Task: estimate the PET-OMat-S (machine-learned potential) result for W2IrPtNi2 intermetallic (P4mm).
Answer: elastic constant C44 139.8 GPa, Poisson's ratio (Hill average) 0.317, longitudinal speed of sound in a polycrystal 4.793 km/s, transverse speed of sound in a polycrystal 2.482 km/s and elastic Debye temperature 343.3 K

Task: estimate the MACE-MPA-0 (machine-learned potential) result for IrPtNiGa (P4/nmm).
Answer: elastic constant C44 88.08 GPa, Poisson's ratio (Hill average) 0.361, longitudinal speed of sound in a polycrystal 4.472 km/s, transverse speed of sound in a polycrystal 2.088 km/s and elastic Debye temperature 292.1 K

Task: estimate the PET-OMAD-S+D3(BJ) (machine-learned potential) result for Cd3Se4TeZn2 (R3m).
Answer: elastic constant C44 14.65 GPa, Poisson's ratio (Hill average) 0.364, longitudinal speed of sound in a polycrystal 3.663 km/s, transverse speed of sound in a polycrystal 1.696 km/s and elastic Debye temperature 192.0 K

Task: estimate the PET-OMat-S (machine-learned potential) result for FeIn5 intermetallic (I4/mcm).
Answer: elastic constant C44 16.52 GPa, Poisson's ratio (Hill average) 0.291, longitudinal speed of sound in a polycrystal 3.072 km/s, transverse speed of sound in a polycrystal 1.669 km/s and elastic Debye temperature 196.1 K

Q: What does SevenNet-0 (machine-learned potential) give for Rh5Fe intermetallic (P4/mmm)?
A: The elastic constant C44 is 111.0 GPa, the highest zone-centre vibration of the computed cell is 263.6 cm⁻¹, the Poisson's ratio (Hill average) is 0.349, the longitudinal speed of sound in a polycrystal is 4.781 km/s, the transverse speed of sound in a polycrystal is 2.300 km/s and the elastic Debye temperature is 320.4 K.

Q: What does MACE-MPA-0 (machine-learned potential) give for NbCo2Cu (I4/mmm)?
A: The elastic constant C44 is 132.9 GPa, the Poisson's ratio (Hill average) is 0.326, the longitudinal speed of sound in a polycrystal is 5.855 km/s, the transverse speed of sound in a polycrystal is 2.974 km/s and the elastic Debye temperature is 426.0 K.

Q: What does MACE-MPA-0 (machine-learned potential) give for the titanium scandium nitride Ti2ScN (R-3m) (on the lattice of Ti2GaN)?
A: The elastic constant C44 is 31.53 GPa, the Poisson's ratio (Hill average) is 0.379, the longitudinal speed of sound in a polycrystal is 7.864 km/s, the transverse speed of sound in a polycrystal is 3.471 km/s and the elastic Debye temperature is 494.5 K.

Q: What does PET-OMat-S (machine-learned potential) give for MgMn3SSe3 (P3m1) (on the lattice of MgZn3SSe3)?
A: The elastic constant C44 is 8.53 GPa, the Poisson's ratio (Hill average) is 0.411, the longitudinal speed of sound in a polycrystal is 4.292 km/s, the transverse speed of sound in a polycrystal is 1.668 km/s and the elastic Debye temperature is 196.4 K.

Q: What does EAM (force field) give for CoPt2Pd2 intermetallic (I4/mmm)?
A: The elastic constant C44 is 83.16 GPa, the Poisson's ratio (Hill average) is 0.381, the longitudinal speed of sound in a polycrystal is 4.529 km/s, the transverse speed of sound in a polycrystal is 1.988 km/s and the elastic Debye temperature is 277.6 K.

Task: estimate the PET-OMat-S (machine-learned potential) result for the zirconium aluminum gallium nitride Zr12Al5GaN6 (P-62m).
Answer: elastic constant C44 94.21 GPa, Poisson's ratio (Hill average) 0.237, longitudinal speed of sound in a polycrystal 6.400 km/s, transverse speed of sound in a polycrystal 3.760 km/s and elastic Debye temperature 487.2 K

Q: What does PET-MAD-S 1.6 (machine-learned potential) give for Y3Cd2Al7 (R-3m)?
A: The elastic constant C44 is 28.79 GPa, the Poisson's ratio (Hill average) is 0.302, the longitudinal speed of sound in a polycrystal is 5.061 km/s, the transverse speed of sound in a polycrystal is 2.696 km/s and the elastic Debye temperature is 328.7 K.

Q: What does PET-OMat-S (machine-learned potential) give for the barium copper phosphide BaCu2P2 (I4/mmm)?
A: The elastic constant C44 is 41.72 GPa, the Poisson's ratio (Hill average) is 0.275, the longitudinal speed of sound in a polycrystal is 4.433 km/s, the transverse speed of sound in a polycrystal is 2.469 km/s and the elastic Debye temperature is 304.8 K.

Task: estimate the PET-OMat-S (machine-learned potential) result for the cobalt platinum nickel silicide Co2PtNiSi2 (P-4m2).
Answer: elastic constant C44 53.72 GPa, Poisson's ratio (Hill average) 0.331, longitudinal speed of sound in a polycrystal 5.591 km/s, transverse speed of sound in a polycrystal 2.812 km/s and elastic Debye temperature 397.7 K

Task: estimate the PET-OMat-S (machine-learned potential) result for LaYLiAl intermetallic (P4mm).
Answer: elastic constant C44 30.75 GPa, Poisson's ratio (Hill average) 0.239, longitudinal speed of sound in a polycrystal 4.108 km/s, transverse speed of sound in a polycrystal 2.405 km/s and elastic Debye temperature 266.2 K

Q: What does PET-MAD-S 1.6 (machine-learned potential) give for La2Cu6In intermetallic (P-3m1)?
A: The elastic constant C44 is 33.12 GPa, the Poisson's ratio (Hill average) is 0.393, the longitudinal speed of sound in a polycrystal is 3.527 km/s, the transverse speed of sound in a polycrystal is 1.482 km/s and the elastic Debye temperature is 190.2 K.

Task: estimate the PBEsol result for In5P2As3 (I-4m2).
Answer: elastic constant C44 37.51 GPa, Poisson's ratio (Hill average) 0.295, Vickers hardness (empirical estimate) 4.266 GPa, longitudinal speed of sound in a polycrystal 4.290 km/s, transverse speed of sound in a polycrystal 2.314 km/s and elastic Debye temperature 256.0 K

Task: estimate the SevenNet-0 (machine-learned potential) result for the potassium silver copper telluride K2AgCuTe2 (P-6m2).
Answer: elastic constant C44 7.81 GPa, Poisson's ratio (Hill average) 0.300, longitudinal speed of sound in a polycrystal 3.080 km/s, transverse speed of sound in a polycrystal 1.645 km/s and elastic Debye temperature 172.9 K

Task: estimate the SevenNet-0 (machine-learned potential) result for NbNi2Cu3Al2 intermetallic (P3m1).
Answer: elastic constant C44 26.69 GPa, Poisson's ratio (Hill average) 0.424, longitudinal speed of sound in a polycrystal 5.079 km/s, transverse speed of sound in a polycrystal 1.842 km/s and elastic Debye temperature 261.7 K

Task: estimate the PET-OMAD-S (machine-learned potential) result for Ge4SSnTe4 (R-3m).
Answer: elastic constant C44 49.71 GPa, Poisson's ratio (Hill average) 0.271, longitudinal speed of sound in a polycrystal 3.793 km/s, transverse speed of sound in a polycrystal 2.126 km/s and elastic Debye temperature 240.4 K

Task: estimate the PET-OMAD-S (machine-learned potential) result for TaRhAl5 intermetallic (P4/mmm) (on the lattice of ZrRhAl5).
Answer: elastic constant C44 58.37 GPa, Poisson's ratio (Hill average) 0.280, longitudinal speed of sound in a polycrystal 5.491 km/s, transverse speed of sound in a polycrystal 3.037 km/s and elastic Debye temperature 394.6 K

Q: What does Stillinger-Weber (force field) give for Cd3Hg2Zn3S8 (P3m1)?
A: The elastic constant C44 is 29.34 GPa, the Poisson's ratio (Hill average) is 0.307, the longitudinal speed of sound in a polycrystal is 4.792 km/s, the transverse speed of sound in a polycrystal is 2.529 km/s and the elastic Debye temperature is 296.6 K.

Task: estimate the PET-OMat-S (machine-learned potential) result for Ge2Pd2Ru5Si2 (P3m1).
Answer: elastic constant C44 19.96 GPa, Poisson's ratio (Hill average) 0.414, longitudinal speed of sound in a polycrystal 4.899 km/s, transverse speed of sound in a polycrystal 1.880 km/s and elastic Debye temperature 257.5 K

Q: What does PET-OMat-S (machine-learned potential) give for YIn2Ga6 intermetallic (P6/mmm)?
A: The elastic constant C44 is 7.55 GPa, the Poisson's ratio (Hill average) is 0.403, the longitudinal speed of sound in a polycrystal is 3.091 km/s, the transverse speed of sound in a polycrystal is 1.245 km/s and the elastic Debye temperature is 151.2 K.

Task: estimate the PET-MAD-S 1.6 (machine-learned potential) result for the scandium palladium germanide ScPd6Ge2 (P-62m).
Answer: elastic constant C44 49.80 GPa, Poisson's ratio (Hill average) 0.381, longitudinal speed of sound in a polycrystal 4.329 km/s, transverse speed of sound in a polycrystal 1.896 km/s and elastic Debye temperature 256.0 K

Task: estimate the PET-OMat-S (machine-learned potential) result for CoNi5Ti (I4mm).
Answer: elastic constant C44 112.5 GPa, Poisson's ratio (Hill average) 0.322, longitudinal speed of sound in a polycrystal 5.824 km/s, transverse speed of sound in a polycrystal 2.984 km/s and elastic Debye temperature 441.2 K

Q: What does MACE-MPA-0 (machine-learned potential) give for Lu2SeSi (R-3m)?
A: The elastic constant C44 is 63.28 GPa, the Poisson's ratio (Hill average) is 0.253, the longitudinal speed of sound in a polycrystal is 3.967 km/s, the transverse speed of sound in a polycrystal is 2.282 km/s and the elastic Debye temperature is 265.2 K.

Q: What does MACE-MPA-0 (machine-learned potential) give for Ni4Cd3Al intermetallic (I4/mmm) (on the lattice of Pd4Cd3Al)?
A: The elastic constant C44 is 33.27 GPa, the Poisson's ratio (Hill average) is 0.309, the longitudinal speed of sound in a polycrystal is 3.273 km/s, the transverse speed of sound in a polycrystal is 1.722 km/s and the elastic Debye temperature is 223.7 K.

Task: estimate the PET-OMAD-S (machine-learned potential) result for MgZnGaAl2 intermetallic (I4mm).
Answer: elastic constant C44 22.48 GPa, Poisson's ratio (Hill average) 0.330, longitudinal speed of sound in a polycrystal 4.934 km/s, transverse speed of sound in a polycrystal 2.484 km/s and elastic Debye temperature 316.5 K

Task: estimate the HSE06 result for Mg2ScN (R-3m) (on the lattice of Mg2InN).
Answer: elastic constant C44 24.05 GPa, Poisson's ratio (Hill average) 0.299, longitudinal speed of sound in a polycrystal 6.747 km/s, transverse speed of sound in a polycrystal 3.615 km/s and elastic Debye temperature 466.5 K

Task: estimate the MACE-MPA-0 (machine-learned potential) result for BaPbTa2O6 (P4/mmm).
Answer: elastic constant C44 50.98 GPa, Poisson's ratio (Hill average) 0.327, longitudinal speed of sound in a polycrystal 5.219 km/s, transverse speed of sound in a polycrystal 2.645 km/s and elastic Debye temperature 366.5 K

Q: What does PET-OMat-S (machine-learned potential) give for Hg3Mg4S6Se (R3m)?
A: The elastic constant C44 is 15.41 GPa, the Poisson's ratio (Hill average) is 0.346, the longitudinal speed of sound in a polycrystal is 4.032 km/s, the transverse speed of sound in a polycrystal is 1.955 km/s and the elastic Debye temperature is 222.9 K.

Task: estimate the PET-OMat-S (machine-learned potential) result for NiGe2SeTe2 (I4/mmm) (remark: not the ground state).
Answer: elastic constant C44 18.27 GPa, Poisson's ratio (Hill average) 0.243, longitudinal speed of sound in a polycrystal 3.636 km/s, transverse speed of sound in a polycrystal 2.119 km/s and elastic Debye temperature 245.5 K